First-principles data

When the etch step (*O)3Si(OH) + HF(g) + H2O(g) → (*O)2SiF(OH) + *OH + H2O(g) (HF breaking the Si-O back bond, with H2O as the proton's relay) on α-quartz SiO2(10-10) with 7.6 × 10¹⁴ vicinal silanols cm⁻² (simulation box with 1.31 nm² in-plane area) is calculated with transition-state theory on HSE06-D3(BJ)//r2SCAN+rVV10 with a CCSD(T) cluster correction (remark: r2SCAN+rVV10 missed its lab check on barriers; a higher saddle may lie on the way), the common logarithm of the rate coefficient in s⁻¹ for crossing the barrier from the adsorbed state at 25 °C is -23.6, the common logarithm of the rate coefficient in s⁻¹ for crossing the barrier from the adsorbed state at 250 °C is -8.2 and the common logarithm of the rate coefficient in s⁻¹ for crossing the barrier from the adsorbed state at 600 °C is -0.1.